First-principles data

Task: estimate the HSE06 hybrid DFT result for a H interstitial complexed with a Mg-on-Ga substitution in zinc-blende GaAs (charge -1, spin 1/2, about Cs symmetry, nucleus: As with 4 Ga at 2.44 to 2.46 Å, 5.73 Å from the atom with the most spin) (remark: this charge is never the stable one; not fully relaxed; the isotropic part lacks core polarization; in a test radical the isotropic part was over 25% off the all-electron value).
Answer: ⁷⁵As isotropic hyperfine coupling constant a_iso 213 MHz and ⁷⁵As anisotropic hyperfine constant b (A∥ = a + 2b) 16.3 MHz